Computed values

A defect pair of a silicon atom occupying a boron lattice site and a nitrogen vacancy in c-boron nitride (charge +1, spin 1/2, about Cs symmetry, nucleus: B with 3 N at 1.52 to 1.55 Å, with the most spin, mean of 2 alike) was studied in DD-PBE0 on HSE06 geometries, where its ¹¹B Fermi contact term A_iso equals 119 MHz, its A_dip(¹¹B) (A∥ = A_iso + 2A_dip) equals 20.8 MHz, its nuclear quadrupole coupling constant of ¹¹B equals 0.82 MHz and its integrated spin magnetization in the atom's Voronoi volume equals 0.285 electrons.